* a-SiO2 (4.1 OH/nm²), bis(cyclopentadienyl)dihydridomolybdenum adsorbed, 1.45 nm² periodic slab, gas held at 10 Pa: transition-state theory on r²SCAN+rVV10 (remark: not checked against measurements; one patch of a glass that a learned potential made; the slab has a lower form) log10 of the equilibrium fractional coverage by the intact molecule, ignoring reactions (250 °C) -2.3